Simulation summary

hexafluorobutadiene adsorbed on bare Cu(100) (coverage 0.99 per nm², intact) was studied in r²SCAN+rVV10, where its min. d(C–Cu), adsorbate C to surface Cu equals 1.97 angstrom, its min. d(F–Cu), adsorbate F to surface Cu equals 2.23 angstrom, its largest C-C bond length change, adsorbed minus free molecule equals 0.174 angstrom and its maximum change in C–F bond length upon adsorption equals 0.122 angstrom.